Calculated properties

CdIn6Ca2 in P-3m1
functional: MACE-MPA-0 (machine-learned potential)
bulk modulus: 37 GPa